Computed values

the β-(AlxGa1−x)2O3 (x = 0.625)–β-AlxIn1−xGaO3 (x = 0.75) heterointerface grown on β-Al1.25Ga0.75O3(010) was studied in a dielectric-dependent hybrid + spin-orbit coupling, where its barrier height for electrons going from β-Al1.25Ga0.75O3 to β-Al0.75In0.25GaO3 equals -0.893 eV, its computed bandgap of β-Al1.25Ga0.75O3 equals 6.737 eV and its computed bandgap of β-Al0.75In0.25GaO3 equals 5.682 eV.
Within a dielectric-dependent hybrid + spin-orbit coupling, LaLuO3/PbSnO3 on PbSnO3(001) (remark: this method failed a lab check: barrier for electrons) is found to have a barrier height for electrons going from LaLuO3 to PbSnO3 of -3.432 eV.